First-principles data

According to hybrid DFT (HSE06), Cs5Ac5Ta6Nb4O35 in P4 has a calculated band gap of 3.30 eV.

At the DFT (r2SCAN) level, orthorhombic Hf$_{2}$Si$_{3}$Se in Cmcm shows a calculated band gap of 0.00 eV.

According to hybrid DFT (HSE06), tetragonal Sc$_{2}$Ba$_{3}$O$_{5}$F$_{2}$ in I4/mmm has a calculated band gap of 4.23 eV.

At the DD-RSH-CAM with spin-orbit coupling level, rhombohedral Li$_{2}$TaNbO$_{6}$ (lithium tantalum niobium oxide) in R3 shows a calculated band gap of 6.13 eV.